Calculated properties

Task: estimate the r2SCAN result for Au2 Sb1 Sr1 (#63).
Answer: resistivity times mean free path along worst axis 29.6 ×10⁻¹⁶ Ω m²

Task: estimate the r2SCAN result for Au3 Cu12 Pd1 (#123).
Answer: resistivity times mean free path along worst axis 13.3 ×10⁻¹⁶ Ω m²

Q: What does r2SCAN give for C1 Ca1 Co2 Si1 (#63)?
A: The resistivity times mean free path along worst axis is 18.5 ×10⁻¹⁶ Ω m².

Task: estimate the r2SCAN result for FePd5Cu6 (Immm).
Answer: resistivity times mean free path along worst axis 14.3 ×10⁻¹⁶ Ω m² and spin polarisation of current 53 %

Task: estimate the r2SCAN result for Ge1 Pt5 (#12).
Answer: resistivity times mean free path along worst axis 20.6 ×10⁻¹⁶ Ω m²

Q: What does r2SCAN give for Ag9 In1 Mg2 (#123)?
A: The resistivity times mean free path along worst axis is 13.3 ×10⁻¹⁶ Ω m².

Q: What does r2SCAN give for Ca3 Ga9 Pd2 (#71)?
A: The resistivity times mean free path along worst axis is 25.1 ×10⁻¹⁶ Ω m².

Q: What does r2SCAN give for Ca3Cu6Sn5 (Immm)?
A: The resistivity times mean free path along worst axis is 24.1 ×10⁻¹⁶ Ω m².

Task: estimate the r2SCAN result for CrRh6Zn5 (Cmmm).
Answer: resistivity times mean free path along worst axis 14.8 ×10⁻¹⁶ Ω m² and spin polarisation of current -23 %

Q: What does r2SCAN give for La3 Mg4 Sc1 (#123)?
A: The resistivity times mean free path along worst axis is 55.8 ×10⁻¹⁶ Ω m² and the spin polarisation of current is -20 %.

Q: What does r2SCAN give for B1 Pt3 Zn1 (#166)?
A: The resistivity times mean free path along worst axis is 36.3 ×10⁻¹⁶ Ω m².

Q: What does r2SCAN give for Ir1 Pd1 Rh1 (#59)?
A: The resistivity times mean free path along worst axis is 5.98 ×10⁻¹⁶ Ω m².